We ran GGA-PBEsol on Ge$_{2}$SbScTe$_{5}$ (P3m1, trigonal) and found that its calculated band gap is 0.4 eV.
When Ge2BiSbSe5 (R3m) (-0.5% biaxial strain in the (0001) plane) is calculated with revTPSS, the calculated band gap is 0.0 eV.
We ran GGA-PBE on PtNi$_{3}$AuZn$_{3}$ (P-4m2, tetragonal) (biaxial ε$_{∥}$ = -0.8%, (100) plane) and found that its calculated band gap is 0.0 eV.
We ran HSE06@PBE on Ca2ZrSnO6 (Amm2) and found that its calculated band gap is 5.0 eV.
We ran r²SCAN0 on Cs$_{2}$TeSe$_{2}$ (Cmc2$_{1}$, orthorhombic) and found that its calculated band gap is 2.4 eV.
When Sc$_{5}$Y$_{2}$N$_{7}$ (R-3m, rhombohedral) is calculated with r²SCAN, the calculated band gap is 0.4 eV.
When Mn$_{2}$OSe (R-3m, rhombohedral) is calculated with PBE+U, the calculated band gap is 0.0 eV.
We ran r²SCAN on a sheet of Ga6Te3Se2S and found that its calculated band gap is 0.7 eV.